Computed values

Calculations on Sc substituting for Sr in SrCuO2 (Cmcm) (1 in 8) with DFT-PBEsol yield an energy of substitution of -0.81 eV.
With PET-OMat-S (machine-learned potential), we obtain for Ga on the Si site (Ga$_{Si}$) (site 5 of 6) in C$_{2}$Ge$_{5}$Si$_{6}$Sn (No. 160) (sublattice concentration 1/18) an energy of substitution of 0.31 eV.
With DFT (r2SCAN), we obtain for Cd on the Mg site (Cd$_{Mg}$) in MgPt$_{2}$W (No. 123) (sublattice concentration 1/8) an energy of substitution of 0.76 eV.
With PET-OMat-S+D3(BJ) (machine-learned potential), we obtain for Br on the Se site (Br$_{Se}$) in Na$_{2}$RbSe$_{4}$Ta (No. 121) (sublattice concentration 1/16) an energy of substitution of -0.40 eV.
With DFT-PBEsol, we obtain for S on the B site (S$_{B}$) in AlB$_{4}$Mo (No. 71) (sublattice concentration 1/16) (remark: doubtful: this method may have relaxed the cell to another structure than the given one) an energy of substitution of 3.62 eV.
With DFT (LDA), we obtain for Sn on the Bi site (Sn$_{Bi}$) in BiIrSe (No. 198) (sublattice concentration 1/8) (remark: doubtful) an energy of substitution of -0.10 eV.
With DFT (r2SCAN), we obtain for Sb on the Sn site (Sb$_{Sn}$) in Au$_{3}$P$_{7}$Sn (No. 11) (sublattice concentration 1/4) an energy of substitution of 1.01 eV.
With DFT-PBEsol, we obtain for Cl on the Br site (Cl$_{Br}$) in cubic Br$_{3}$CsYb (sublattice concentration 1/24) an energy of substitution of -0.35 eV.
With hybrid DFT (HSE06), we obtain for a substitutional Mg dopant (Mg$_{Ag}$) (site 1 of 2) in 4H hexagonal metallic silver (sublattice concentration 1/48) (remark: doubtful: it includes the strain energy of another functional's geometry) an energy of substitution of -0.56 eV.
Calculations on Nb on the Ta site (Nb$_{Ta}$) in Pt$_{3}$S$_{2}$Se$_{8}$Ta$_{2}$ (No. 2) (sublattice concentration 1/4) with rVV10 yield an energy of substitution of -0.18 eV.
Calculations on Zr on the Mg site (Zr$_{Mg}$) (4-fold site) in majindeite (Mg$_{2}$Mo$_{3}$O$_{8}$) (sublattice concentration 1/4) with LAK (remark: doubtful: it includes the strain energy of another functional's geometry) yield an energy of substitution of -0.03 eV.
With DFT (r2SCAN), we obtain for S on the Se site (S$_{Se}$) in SeSn$_{3}$Te$_{2}$ (No. 164) (sublattice concentration 1/4) (remark: doubtful: the cells may differ in a second way, such as a distortion that only some of them made, so their differences needn't come from the stated change) an energy of substitution of -0.12 eV.
With PET-MAD-S 1.6 (machine-learned potential), we obtain for Zn substituting for Ga in Sc4Rh2PtGa (R-3m) (1 in 4) an energy of substitution of 0.40 eV.
With r2SCAN+SOC, we obtain for Se on the S site (Se$_{S}$) (next to 6 Y) in S$_{3}$SrY$_{2}$ (No. 164) (sublattice concentration 1/12) an energy of substitution of 0.61 eV.
With AM05, we obtain for Bi on the Sc site (Bi$_{Sc}$) in strontium scandate (No. 63) (sublattice concentration 1/12) (remark: doubtful: it includes the strain energy of another functional's geometry) an energy of substitution of 6.40 eV.
Calculations on Ta on the Mo site (Ta$_{Mo}$) in MoNbTi (No. 156) (sublattice concentration 1/9) with MACE-MPA-0 (machine-learned potential) yield an energy of substitution of 0.36 eV.